Si, oxygen in an interstitial position next to a substitutional sulfur atom, charge +1, spin 1/2, about C1 symmetry, nucleus: Si with 3 Si at 2.31 to 2.32 Å, with the most spin by DD-PBE0 on HSE06 geometries (remark: the isotropic part lacks core polarization) -> ²⁹Si isotropic hyperfine coupling constant -141 MHz, anisotropic ²⁹Si hyperfine constant b (A∥ = a + 2b) -46.9 MHz